Calculated properties

## ZrTe₅ (zirconium pentatelluride) in Cmcm, no. 63
PET-OMat-S+D3(BJ) (machine-learned potential) results
formation energy: -0.5 eV per atom